Calculated properties

rutile GeO2, at 1.5 GPa | DFT (PBEsol) | K0 237 GPa [expt.: GeO2 (rutile, P42/mnm) at ambient pressure: bulk modulus = 265 GPa (single crystal, isothermal, K' assumed 4, diamond anvil cell XRD)]